DFT results

compound  space group  system  functional  remark  result
monoclinic HfO2  P21/c  C on O's site next to interstitial H, charge +1, on the O site with 3 Hf at 2.04 to 2.14 Å  r²SCAN  -  net Bader charge of one oxygen atom located 2.9 Å from the center of the defect, for the lower-valued of 2 kinds of site there -1.36 e; q_Bader(O) for one atom 2.9 Å from the defect center (higher of 2 distinct values at this distance) -1.29 e; net Bader charge of one hafnium atom located 3.0 Å from the centre of the defect 2.62 e; net Bader charge of one hafnium atom located 3.1 Å from the centre of the defect 2.65 e; net Bader charge of one oxygen atom located 3.1 Å from the centre of the defect -1.33 e; net Bader charge of one hafnium atom located 3.2 Å from the centre of the defect 2.65 e
0.25 ML O(fcc)/Ir(111)-(2×2)  -  surface O atom (bonded to Ir, and to Ta of the adsorbate; 0.8 Å above the adsorbate-free surface's top heavy atom) beside reacted TaCl5 (split into Cl4Ta (on Ir and O) and Cl (on Ir)), surface concentration Γ = 0.98 nm⁻²  r2SCAN on r2SCAN+rVV10 geometries  other products may be lower  ground-state Bader charge of O -0.91 e; final-state partial charge on O from Bader analysis, including the charge of the core hole -0.63 e
amorphous SiO2 with 4.1 OH per nm²  -  O atom (in C3H8ClOSi; bonded to H and Si; donating an H bond to O) of the adsorbed product of the step O-Si(nPr)Cl2* + H2O → O-Si(nPr)Cl(OH)* + HCl (earlier: Si(nPr)Cl3 binds at O-H and loses Cl as HCl), coverage 0.69 per nm²  r2SCAN on r2SCAN+rVV10 geometries  one small patch, and a learned potential made the glass; the surface is metastable, as it has a lower form; the product may have lower forms  ground-state Bader charge of O -1.50 e; final-state partial charge on O from Bader analysis, including the charge of the core hole -1.03 e; Bader electron gain ΔN of the adsorbate in response to core ionization (overestimates the transferred charge) 0.11
α-Al₂O₃  -  carbon interstitial (Cᵢ), charge 0, atom: O with 1 C at 1.31 Å and 2 Al at 1.78 to 2.20 Å, 1.3 Å from the defect  r²SCAN  -  ground-state Bader charge of O -1.37 e; Bader charge difference Δq of O (defective minus pristine crystal) 0.30 e
bare AlN(10-10) surface  -  O atom (bonded to H and C, and to Al of the surface) of intact adsorbed acetylacetone (enol), surface concentration Γ = 1.08 nm⁻²  r2SCAN on r2SCAN+rVV10 geometries  at best metastable, as a reacted form is lower  ground-state Bader charge of O -1.27 e; final-state partial charge on O from Bader analysis, including the charge of the core hole -0.81 e; Bader electron gain ΔN of the adsorbate in response to core ionization (overestimates the transferred charge) 0.26
N₂OSi₂  Cmc2₁  boron replacing silicon (B_Si), in the q = -1 charge state  r²SCAN  -  net Bader charge of one oxygen atom located 1.5 Å from the centre of the defect -1.62 e; 3-atom average of the N net atomic charge (Bader) at 1.6 Å from the defect center -2.26 e; net Bader charge of one silicon atom located 2.8 Å from the centre of the defect 3.12 e; 4-atom average of the Si net atomic charge (Bader) at 2.9 Å from the defect center 3.12 e; 2-atom average of the Si net atomic charge (Bader) at 3.0 Å from the defect center 3.12 e; net Bader charge of one nitrogen atom located 3.2 Å from the centre of the defect -2.31 e
bare Mo(110)  -  O atom (in C5O5W; bonded to C, and to 3 Mo of the surface) of the adsorbed product of the step W(CO)6 → W(CO)5* + CO*, coverage 0.89 per nm²  r2SCAN on r2SCAN+rVV10 geometries  the product may have lower forms  ground-state Bader charge of O -1.18 e; final-state partial charge on O from Bader analysis, including the charge of the core hole -0.78 e; Bader electron gain ΔN of the adsorbate in response to core ionization (overestimates the transferred charge) 0.80
NTi₂  P4₂/mnm  oxygen trapped by the nitrogen vacancy, oxygen with 6 Ti in its first coordination shell  r²SCAN  -  QTAIM atomic charge q(O) -1.51 e; O Bader volume 9.9 Å^3
hexagonal La₂O₃  P-3m1  lanthanum vacancy defect neighboring fluorine replacing oxygen (Vac_La–F_O), O site (4 × La, 2.37–2.45 Å), q = -2  r²SCAN  -  2-atom average of the O net atomic charge (Bader) at 3.6 Å from the defect center -1.37 e; net Bader charge of one oxygen atom located 3.8 Å from the centre of the defect -1.44 e; net Bader charge of one oxygen atom located 4.1 Å from the centre of the defect -1.37 e; net Bader charge of one oxygen atom located 4.2 Å from the centre of the defect -1.42 e; net Bader charge of one lanthanum atom located 4.5 Å from the centre of the defect 2.09 e; 2-atom average of the La net atomic charge (Bader) at 5.3 Å from the defect center 2.07 e
Si(100)-(2×1):H,OH with one of each on every dimer and all OH along the same edge of the row  -  surface O atom (bonded to H and Si, and to Al of the adsorbate; donating an H bond to O; level with the adsorbate-free surface's top heavy atom) beside intact adsorbed AlMe3, surface concentration Γ = 0.85 nm⁻²  r2SCAN on r2SCAN+rVV10 geometries  at best metastable, as a reacted form is lower  ground-state Bader charge of O -1.55 e; final-state partial charge on O from Bader analysis, including the charge of the core hole -0.97 e
AuAl2  Fm-3m  O trapped at a vacancy of Al, O next to 3 Al, one Au atom moved from its own site to a site of Al  r²SCAN  -  QTAIM atomic charge q(O) -1.76 e; O Bader volume 15.4 Å^3
tetragonal O₃SrTi  -  hydrogen interstitial (Hᵢ), in the q = +1 charge state  r²SCAN  -  4-atom average of the O net atomic charge (Bader) at 2.9 Å from the defect center -1.30 e; net Bader charge of one oxygen atom located 3.3 Å from the centre of the defect -1.28 e; 2-atom average of the Sr net atomic charge (Bader) at 3.4 Å from the defect center 1.64 e; net Bader charge of one oxygen atom located 3.4 Å from the centre of the defect -1.29 e; net Bader charge of one oxygen atom located 3.5 Å from the centre of the defect -1.29 e; net Bader charge of one oxygen atom located 3.9 Å from the centre of the defect -1.27 e
clean (0001) surface of ruthenium  -  O atom (in C4H10AlO; bonded to C and Al, and to Ru of the surface) of reacted AlMe2(OiPr) (split into C4H10AlO (on Ru) and CH3 (on Ru)), surface concentration Γ = 0.99 nm⁻²  r2SCAN on r2SCAN+rVV10 geometries  other products may be lower  ground-state Bader charge of O -1.32 e; final-state partial charge on O from Bader analysis, including the charge of the core hole -0.81 e; Bader electron gain ΔN of the adsorbate in response to core ionization (overestimates the transferred charge) 0.58
clean (-111) face of ZrO₂ in the monoclinic phase  -  O atom (in HO2; bonded to H and O, and to Zr of the surface) of reacted H2O2 (split into HO2 (on Zr) and H (on O)), surface concentration Γ = 0.75 nm⁻²  r2SCAN on r2SCAN+rVV10 geometries  other products may be lower  ground-state Bader charge of O -0.75 e
Nb  Im-3m  oxygen interstitial (Oᵢ), O at its preferred site, with 6 Nb in its coordination shell  r²SCAN  -  QTAIM atomic charge q(O) -1.38 e; O Bader volume 8.9 Å^3
hydrogen-passivated Si₀.₅Ge₀.₅(100)-2×1 surface (one H on each dimer atom)  -  O atom (in O2; bonded to O, and to Si of the surface; one of 2 alike) of reacted O2 (inserted into a surface Si-Si bond), surface concentration Γ = 0.82 nm⁻²  r2SCAN on r2SCAN+rVV10 geometries  one random arrangement of the alloy; other products may be lower  ground-state Bader charge of O -0.84 e; highest minus lowest initial-state O 1s core-level shift (CLS) among like atoms 0.23 eV